Simulation summary

| Compound | Case | Method | Remark | Ea relative to separately adsorbed reactants [eV] |
|---|---|---|---|---|
| reaction Hf(CH3O)(MeCp)2(CH3)* + H* → Hf(MeCp)2(CH3)* + CH3OH* on Si-terminated HfSi(210) (axes b < c < a) | - | RPBE//rev-vdW-DF2 | - | 1.58 |
| step in which adsorbed CHCCHCHO and adsorbed O react to give adsorbed CHCCHCO and adsorbed OH on Rh(100) | - | r2SCAN+rVV10//rev-vdW-DF2 | the same calculation in rev-vdW-DF2 missed its lab check | 1.56 |
| the reaction Ir(EtCp)(chd)* + O* → Ir(chd)* + cyclo[C(CH2CH3)(O)CHCHCHCH]* on Ir(211) precovered with 7.7 O per nm² | 1.82 nm² cell, chd: 1,3-cyclohexadiene | rev-vdW-DF2 | this method missed its lab check on clean surfaces' barriers; an adsorbate's ring lies on the surface, and has nearly left its metal; the path may rise further; only an estimate, as no saddle converged | 2.62 |
| reaction Ru(dmpd)2* + H* → Ru(dmpd)* + Hdmpd* on Ru(0001) precovered with 10.1 H per nm² | 1.59 nm² cell, Hdmpd: 2,4-dimethyl-1,3-pentadiene, dmpd: 2,4-dimethylpentadienyl | RPBE//rev-vdW-DF2 | the barrier may be far too high, as the path may not begin at the reactant's lowest pose; the layer rearranges into a higher form than its reference, and a lower one may exist; the search may have missed a lower arrangement of the layer; the path may rise further; a lower path may have been missed; only an estimate, as no saddle converged | 1.69 |
| the reaction W(CH3)Br4* + H* → WBr4* + CH4* on W(110) | - | rev-vdW-DF2 | this method missed its lab check; the barrier may be far too high, as the path may not begin at the reactant's lowest pose; the path's real top is probably higher; only an estimate, as no saddle converged | 0.74 |
| reaction Co(Me-amd)* + O* → Co* + CH3NC(CH3)(O)NCH3* on Co(0001) | Me-amd: N,N'-dimethylacetamidinate | r2SCAN+rVV10//rev-vdW-DF2 | the same calculation in rev-vdW-DF2 missed its lab check | 1.47 |
| MoI4* + H* → MoI3* + HI* over Mo(110) at an H precoverage of 10.7 per nm² | surface cell area 1.12 nm² | rev-vdW-DF2 | this method missed its lab check on clean surfaces' barriers; it may split as it lands; the barrier may be too high, as the path starts above the reactants' lowest state; close to its periodic image, so may depend on the cell's size; only an estimate, as no saddle converged | 2.43 |
| surface reaction RuH2(ads) + H(ads) → RuH(ads) + H2(ads) on Al/Ru-terminated RuAl(110) | - | RPBE//rev-vdW-DF2 | probably too high; only an estimate, as no saddle converged | 1.23 |
| reaction ZrCp2Cl2* + Al(C2H5)3* → Al(C2H5)3Cl* + ZrCp2Cl* on Al-terminated D023-ZrAl3(110) | - | RPBE//rev-vdW-DF2 | - | 0.70 |
| step in which adsorbed CH2CHCO and adsorbed O react to give adsorbed CHCHCO and adsorbed OH on Ni(111) | - | RPBE//rev-vdW-DF2 | - | 1.20 |
| the reaction MoCl4* + SiH3* → MoCl3* + SiH3Cl* on Si-terminated Mo5Si3(110) | - | r2SCAN+rVV10//rev-vdW-DF2 | the same calculation in rev-vdW-DF2 missed its lab check; a bond is so stretched that an adsorbate may be little more than its pieces; the barrier may be far too high, as the path may not begin at the reactant's lowest pose; the path may not begin at the reactant's pose | 1.35 |